When CrB-type vanadium monoboride (biaxially strained by +2.4% in the (100) plane) is calculated with vdW-DF3-opt2 (remark: without LO-TO splitting), the highest zone-center phonon frequency is 718 cm⁻¹.
When Zn4Se2STe (space group Cm) is calculated with r2SCAN, the density is 5.152 g/cm³, the mean distance to the nearest neighbour is 2.426 Å, the lattice constant a is 14.98 Å, the lattice constant b is 4.037 Å, the lattice constant c is 6.975 Å and the β of the conventional cell is 117.7 °.